DFT (r2SCAN) run on amorphous Ga2O3, Ga atom (bonded to 4 O; 3.82 Å from the defect) at interstitial H (charge -1; as a hydroxyl; nearest metals Ga at 2.5 Å, Ga at 2.5 Å, Ga at 2.8 Å, Ga at 3.0 Å and Ga at 3.0 Å) (remark: such values missed their lab check; a learned potential made the glass; metals trap two of the electrons, and in HSE06 such forms are almost never as stable as charge +1; includes a lasting rearrangement of the glass) finished: ⁷¹Ga quadrupolar coupling constant C_Q = 9.5 MHz, electric-field-gradient (EFG) asymmetry η = 0.88
HSE06 on r2SCAN geometries run on amorphous phase of In-Ga-Zn-O with 1:4:1 cation stoichiometry, Ga atom (bonded to 5 O; to 4 O without the defect; 3.27 Å from the defect) at an O vacancy (charge +2; the missing O was bonded to 3 Ga; nearest metals Ga at 1.8 Å, Ga at 2.1 Å, Ga at 2.3 Å, In at 2.8 Å and Ga at 3.3 Å) (remark: such values missed their lab check; a learned potential made the glass; includes a lasting rearrangement of the glass) finished: ⁷¹Ga quadrupolar coupling constant C_Q = -13.6 MHz
HSE06 on r2SCAN geometries run on amorphous InGaZnO4 with a low mass density of 5.53 g cm⁻³, Ga atom (bonded to 5 O at 1.85 to 2.26 Å), pristine structure from quench run 8 (remark: such values missed their lab check; a learned potential made the glass) finished: ⁷¹Ga quadrupolar coupling constant C_Q = 26.3 MHz
DFT (r2SCAN) run on amorphous phase of In-Ga-Zn-O with 1:3:2 cation stoichiometry, Ga atom (bonded to 5 O; to 4 O without the defect; 3.29 Å from the defect) at an O vacancy (charge +2; the missing O was bonded to 1 In, 1 Ga and 1 Zn; nearest metals In at 2.4 Å, Zn at 2.4 Å, Ga at 3.2 Å, Ga at 3.3 Å and In at 3.4 Å) (remark: such values missed their lab check; a learned potential made the glass; includes a lasting rearrangement of the glass) finished: ⁷¹Ga quadrupolar coupling constant C_Q = 12.5 MHz, electric-field-gradient (EFG) asymmetry η = 0.43
HSE06 on r2SCAN geometries run on amorphous indium gallium oxide with an atomic In:Ga ratio of 2:1, Ga atom (bonded to 5 O; 3.74 Å from the defect) at an O vacancy holding two H (charge +2; as one H on metal and a hydroxyl; the missing O was bonded to 3 In and 1 Ga; nearest metals In at 2.1 Å, Ga at 2.1 Å, In at 2.4 Å, In at 2.6 Å and In at 3.3 Å) (remark: such values missed their lab check; a learned potential made the glass) finished: ⁷¹Ga quadrupolar coupling constant C_Q = -14.6 MHz
DFT (r2SCAN) run on amorphous In-Ga-Zn oxide (In:Ga:Zn = 3:1:2), Ga atom (bonded to 4 O; to 5 O without the defect; 2.25 Å from the defect) at an O vacancy holding two H (charge +2; as one H on metal and a hydroxyl; the missing O was bonded to 2 In, 1 Ga and 1 Zn; nearest metals In at 2.0 Å, In at 2.2 Å, Ga at 2.2 Å, Zn at 2.9 Å and Ga at 3.4 Å) (remark: such values missed their lab check; a learned potential made the glass) finished: ⁷¹Ga quadrupolar coupling constant C_Q = 11.7 MHz, electric-field-gradient (EFG) asymmetry η = 0.45
LAK on r2SCAN geometries run on amorphous phase of In-Ga-Zn-O with 2:1:3 cation stoichiometry, Ga atom (bonded to 4 O at 1.79 to 1.93 Å), pristine structure from quench run 2 (remark: such values missed their lab check; a learned potential made the glass) finished: ⁷¹Ga quadrupolar coupling constant C_Q = 18.4 MHz
LAK on r2SCAN geometries run on amorphous phase of In-Ga-Zn-O with 2:1:1 cation stoichiometry, Ga atom (bonded to 5 O; 3.73 Å from the defect) at interstitial H (charge -1; as H on metal; nearest metals Zn at 1.6 Å, In at 2.0 Å, In at 2.4 Å, Zn at 2.8 Å and Ga at 3.7 Å) (remark: such values missed their lab check; a learned potential made the glass; usually not the lowest form at this charge; includes a lasting rearrangement of the glass) finished: ⁷¹Ga quadrupolar coupling constant C_Q = 11.0 MHz
DFT (r2SCAN) run on amorphous phase of In-Ga-Zn-O with 2:2:1 cation stoichiometry, Ga atom (bonded to 4 O; to 5 O without the defect; 3.77 Å from the defect) at interstitial H (charge +1; as a hydroxyl; nearest metals In at 2.4 Å, In at 2.6 Å, Ga at 2.7 Å, In at 3.1 Å and In at 3.3 Å) (remark: such values missed their lab check; a learned potential made the glass; includes a lasting rearrangement of the glass) finished: ⁷¹Ga quadrupolar coupling constant C_Q = -17.5 MHz, electric-field-gradient (EFG) asymmetry η = 0.21
DFT (r2SCAN) run on amorphous indium gallium oxide with an atomic In:Ga ratio of 1:1, Ga atom (bonded to 4 O; 3.58 Å from the defect) at an O vacancy (charge 0; the missing O was bonded to 1 In and 2 Ga; nearest metals Ga at 1.5 Å, Ga at 1.6 Å, In at 2.3 Å, In at 3.5 Å and Ga at 3.6 Å) (remark: such values missed their lab check; a learned potential made the glass; includes a lasting rearrangement of the glass; the sign means little, as η is near 1) finished: ⁷¹Ga quadrupolar coupling constant C_Q = 14.9 MHz, electric-field-gradient (EFG) asymmetry η = 0.95
DFT (r2SCAN) run on amorphous phase of In-Ga-Zn-O with 1:2:1 cation stoichiometry, Ga atom (bonded to 5 O; 2.38 Å from the defect) at interstitial H (charge +1; as a hydroxyl; nearest metals Ga at 2.4 Å, Ga at 2.4 Å, Zn at 2.4 Å, Ga at 2.7 Å and Zn at 2.9 Å) (remark: such values missed their lab check; a learned potential made the glass; the sign means little, as η is near 1) finished: ⁷¹Ga quadrupolar coupling constant C_Q = -12.8 MHz, electric-field-gradient (EFG) asymmetry η = 0.99
HSE06 on r2SCAN geometries run on amorphous gallium zinc oxide with an atomic Ga:Zn ratio of 1:2, Ga atom (bonded to 4 O; 3.98 Å from the defect) at an O vacancy holding one H (charge -1; as H on metal; the missing O was bonded to 2 Ga and 1 Zn; nearest metals Ga at 1.6 Å, Ga at 1.7 Å, Zn at 2.1 Å, Zn at 2.6 Å and Zn at 3.5 Å) (remark: such values missed their lab check; a learned potential made the glass; metals trap two of the electrons, and in HSE06 such forms are almost never as stable as charge +1) finished: ⁷¹Ga quadrupolar coupling constant C_Q = -21.0 MHz
LAK on r2SCAN geometries run on amorphous In-Ga oxide (In:Ga = 1:5), Ga atom (bonded to 4 O at 1.83 to 1.88 Å) (the lower in coupling of 2 such), defect-free, quenched sample 1 (remark: such values missed their lab check; a learned potential made the glass; the sign means little, as η is near 1) finished: ⁷¹Ga quadrupolar coupling constant C_Q = 6.9 MHz
DFT (r2SCAN) run on amorphous phase of In-Ga-Zn-O with 1:1:2 cation stoichiometry, Ga atom (bonded to 4 O; 3.76 Å from the defect) at an O vacancy (charge 0; the missing O was bonded to 2 In and 2 Zn; nearest metals Zn at 1.7 Å, In at 1.7 Å, In at 2.3 Å, Zn at 3.0 Å and Ga at 3.5 Å) (remark: such values missed their lab check; a learned potential made the glass; the structure isn't a minimum in HSE06) finished: ⁷¹Ga quadrupolar coupling constant C_Q = -11.5 MHz, electric-field-gradient (EFG) asymmetry η = 0.26
LAK on r2SCAN geometries run on amorphous In-Ga-Zn oxide (In:Ga:Zn = 1:1:4), Ga atom (bonded to 4 O at 1.82 to 1.93 Å), defect-free, quenched sample 3 (remark: such values missed their lab check; a learned potential made the glass) finished: ⁷¹Ga quadrupolar coupling constant C_Q = 13.1 MHz
LAK on r2SCAN geometries run on amorphous gallium zinc oxide with an atomic Ga:Zn ratio of 5:1, Ga atom (bonded to 5 O at 1.88 to 1.99 Å), pristine structure from quench run 1 (remark: such values missed their lab check; a learned potential made the glass) finished: ⁷¹Ga quadrupolar coupling constant C_Q = 12.0 MHz
LAK on r2SCAN geometries run on amorphous gallium zinc oxide with an atomic Ga:Zn ratio of 1:1, Ga atom (bonded to 4 O; 3.64 Å from the defect) at interstitial H (charge -1; as H on metal; nearest metals Zn at 1.7 Å, Zn at 1.8 Å, Ga at 2.5 Å, Zn at 3.1 Å and Ga at 3.3 Å) (remark: such values missed their lab check; a learned potential made the glass; usually not the lowest form at this charge) finished: ⁷¹Ga quadrupolar coupling constant C_Q = -11.3 MHz
LAK on r2SCAN geometries run on amorphous phase of In-Ga-Zn-O with 3:1:1 cation stoichiometry, Ga atom (bonded to 4 O; 3.44 Å from the defect) at an O vacancy holding one H (charge +1; as H on metal; the missing O was bonded to 2 In and 2 Zn; nearest metals Zn at 1.8 Å, In at 2.2 Å, Zn at 2.6 Å, In at 3.1 Å and Ga at 3.1 Å) (remark: such values missed their lab check; a learned potential made the glass) finished: ⁷¹Ga quadrupolar coupling constant C_Q = 9.7 MHz